{"formula": "cesium auride", "sg": "P4̄3n, No. 218", "xc": "r2SCAN", "net magnetic moment μ [μB per atom]": 0.00}
{"formula": "V2P", "sg": "Pnma", "xc": "r2SCAN", "modulus of rigidity [GPa]": 115, "Young's modulus (Y) [GPa]": 294}
{"formula": "CuHfF2", "sg": "P2/c", "xc": "r2SCAN", "E_f [eV atom⁻¹]": -2.49}
{"formula": "YAlAs₂", "sg": "Pmn2₁, No. 31", "xc": "r2SCAN+rVV10", "theoretical density [g cm⁻³]": 4.64, "energy relative to the most stable decomposition products [meV atom⁻¹]": 39, "cohesive energy (E_coh) [eV atom⁻¹]": 4.73, "DOS(EF) [per eV per atom]": 0.04}
{"formula": "In₁₃P₁₁S₃(123̄0)", "sg": "P3, No. 143", "xc": "r2SCAN", "remark": "may be polar", "surface energy σ [J m-2]": 0.64}
{"formula": "YZnGaO₄", "sg": "Pnma, No. 62", "xc": "r2SCAN", "net magnetic moment μ [μB per atom]": 0.00}
{"formula": "Cu₃V₄O₁₂(211)", "sg": "Im3̄, No. 204", "xc": "r2SCAN", "surface energy σ [J m-2]": 0.74}
{"formula": "MnZn₂As₂", "sg": "Ima2, No. 46", "xc": "r2SCAN+DMFT at 600 K with a fixed double counting", "percentage of magnetic-ion-derived states at the poorer edge of the DMFT gap Eg, reported as 0 if Eg is zero or set by a wide band [%]": 33, "mean persistent Mn moment (DMFT) [Bohr magnetons]": 3.99}